With anisotropic Eliashberg theory in PBEsol, we obtain for tetragonal Hf1 Sb1 Tc1 [I4/mmm] a Tc (aniso. Eliashberg) of 0.3 K.
Calculations on cubic Pb2 Pt1 [Pa-3] with anisotropic Eliashberg theory in PBEsol yield a Tc (aniso. Eliashberg) of 3.0 K.
With anisotropic Eliashberg theory in PBEsol, we obtain for rhombohedral Ba2 Pd1 [R-3m] a Tc (aniso. Eliashberg) of 0.0 K.
Calculations on Ni3InSnS2 [R-3m] with anisotropic Eliashberg theory in PBEsol yield a Tc (aniso. Eliashberg) of 0.0 K.
Calculations on tetragonal Cd3 Pt1 [I4/mmm] with anisotropic Eliashberg theory in PBEsol yield a Tc (aniso. Eliashberg) of 0.0 K.
Calculations on cubic Al1 Ca1 Li2 [Fm-3m] with anisotropic Eliashberg theory in PBEsol yield a Tc (aniso. Eliashberg) of 1.7 K.
With anisotropic Eliashberg theory in PBEsol, we obtain for tetragonal Ba1 P4 Pd2 [I4/mmm] a Tc (aniso. Eliashberg) of 0.2 K.
With anisotropic Eliashberg theory in PBEsol, we obtain for YbZr3Ag2 [P4/mmm] a Tc (aniso. Eliashberg) of 2.8 K.
With anisotropic Eliashberg theory in PBEsol, we obtain for HfZr2Zn [P4/mmm] a Tc (aniso. Eliashberg) of 4.3 K.
Calculations on cubic Bi2 Pd1 [Fm-3m] with anisotropic Eliashberg theory in PBEsol yield a Tc (aniso. Eliashberg) of 0.0 K. As measured, Bi2 Pd1 (monoclinic, α) has a superconducting temperature of 1.7 K.
Calculations on Ir2BeSi [Fm-3m] with anisotropic Eliashberg theory in PBEsol yield a Tc (aniso. Eliashberg) of 0.0 K.
With anisotropic Eliashberg theory in PBEsol, we obtain for tetragonal Ca1 Ru1 Si1 [P4/nmm] a Tc (aniso. Eliashberg) of 0.0 K.
Calculations on cubic molybdenum dihydride [Fm-3m] with anisotropic Eliashberg theory in PBEsol yield a Tc (aniso. Eliashberg) of 10.4 K.
With anisotropic Eliashberg theory in PBEsol, we obtain for cubic Al1 P2 [Pa-3] a Tc (aniso. Eliashberg) of 2.7 K.
With anisotropic Eliashberg theory in PBEsol, we obtain for Zr6PdAl [Pm-3] a Tc (aniso. Eliashberg) of 4.8 K.
With anisotropic Eliashberg theory in PBEsol, we obtain for ScMoC2 [P63/mmc] a Tc (aniso. Eliashberg) of 39.3 K.
With anisotropic Eliashberg theory in PBEsol, we obtain for cubic cadmium polonide [Fm-3m] a Tc (aniso. Eliashberg) of 4.7 K.
With anisotropic Eliashberg theory in PBEsol, we obtain for hexagonal La1 Pd1 Si1 [P-6m2] a Tc (aniso. Eliashberg) of 7.6 K.
With anisotropic Eliashberg theory in PBEsol, we obtain for rhombohedral Bi2 Pd2 Sb1 [R3m] a Tc (aniso. Eliashberg) of 2.0 K.
With anisotropic Eliashberg theory in PBEsol, we obtain for tetragonal Ba1 Cu2 P2 [I4/mmm] a Tc (aniso. Eliashberg) of 1.2 K.
With anisotropic Eliashberg theory in PBEsol, we obtain for orthorhombic Ag2 Bi1 Pb3 [Fmm2] a Tc (aniso. Eliashberg) of 2.6 K.
Calculations on C14 Laves phase KPb2 with anisotropic Eliashberg theory in PBEsol yield a Tc (aniso. Eliashberg) of 1.2 K.
Calculations on LiCaAl4 [R-3m] with anisotropic Eliashberg theory in PBEsol yield a Tc (aniso. Eliashberg) of 2.3 K.
Calculations on orthorhombic Pt1 Sr1 Tl2 [Cmcm] with anisotropic Eliashberg theory in PBEsol yield a Tc (aniso. Eliashberg) of 0.6 K.
With anisotropic Eliashberg theory in PBEsol, we obtain for orthorhombic Ba1 Tl3 [Cmcm] a Tc (aniso. Eliashberg) of 1.7 K.
Calculations on cubic Mg1 Tl2 Y1 [Fm-3m] with anisotropic Eliashberg theory in PBEsol yield a Tc (aniso. Eliashberg) of 2.7 K.
Calculations on ThIr3P [I4mm] with anisotropic Eliashberg theory in PBEsol yield a Tc (aniso. Eliashberg) of 0.6 K.
With anisotropic Eliashberg theory in PBEsol, we obtain for AlB2-type zirconium boride a Tc (aniso. Eliashberg) of 0.0 K.
With anisotropic Eliashberg theory in PBEsol, we obtain for rhombohedral C4 Mo1 Nb1 Sc2 [R-3m] a Tc (aniso. Eliashberg) of 10.7 K.
Calculations on cubic Sc2 Si1 Tc1 [Fm-3m] with anisotropic Eliashberg theory in PBEsol yield a Tc (aniso. Eliashberg) of 0.2 K.
Calculations on trigonal Ga1 I1 Y1 [P-3m1] with anisotropic Eliashberg theory in PBEsol yield a Tc (aniso. Eliashberg) of 0.0 K.
With anisotropic Eliashberg theory in PBEsol, we obtain for LiAl2 [I4/mmm] a Tc (aniso. Eliashberg) of 1.0 K.